Calculated properties

With r2SCAN, we obtain for the Y₃NiIn₃Sn₂(101̄0) surface (P6̄2m, no. 189) (19.5 Å film) a surface energy of 0.78 J/m2.
With HSE06, we obtain for La₃SmN₄ (Pm3̄m, no. 221) a magnetic moment of 0.62 μB/atom.
Calculations on Al replacing Si (Al(Si)) in Fe₂GeSi (P4/mmm, no. 123) (1 in 8) with MACE-MPA-0 (machine-learned potential) yield a substitution energy of -0.04 eV.
With r2SCAN+rVV10, we obtain for the YNi₂Zn(001) surface (Pmma, no. 51) (6.5 Å film) a surface energy of 1.18 J/m2.
Calculations on Ba₆Sr₂Mg (Cm, no. 8) with r2SCAN yield a formation energy of 0.03 eV/atom.
With r2SCAN+D3(BJ), we obtain for Cs₂K₂OsO₄ (C2/m, no. 12) a magnetic moment of 0.22 μB/atom.
With HSEsol, we obtain for a (110) slab of TiMnRhGe (about 13 Å thick, with Pb for the outermost Ge) a largest spin moment on one atom of 4.097 μB.
With WC, we obtain for Au substituting for Ni in HfPt2Ni (P4/mmm) (25% Au) a density of states within about 0.4 eV of the Fermi level of 0.509 states/eV per atom.
With r2SCAN, we obtain for In replacing Cd (In(Cd)) (site 1 of 2) in Cd₃HgSe₂Te₂ (Amm2, no. 38) (16.7% In) a lattice constant a of 4.544 Å, a lattice constant b of 9.036 Å, a lattice constant c of 12.75 Å, a mean distance from the doped site to its 4 nearest neighbours of 2.785 Å and a change in volume per atom of 2.034 %.
With PBEsol, we obtain for Fe replacing Mn (Fe(Mn)) in TiW₂Mn (F4̄3m, no. 216) (1 in 8) a density of states within about 0.4 eV of the Fermi level of 0.636 states/eV per atom.
With PBEsol, we obtain for InAlSb₂ (Cm, no. 8) a density of states within about 0.2 eV of the Fermi level of 0.424 states/eV per atom.
With r2SCAN+SOC, we obtain for a neutral Pt vacancy (site 2 of 5) in VPt12Au3 (P4/mmm) (32-atom cell) a density of states within about 0.4 eV of the Fermi level of 1.008 states/eV per atom.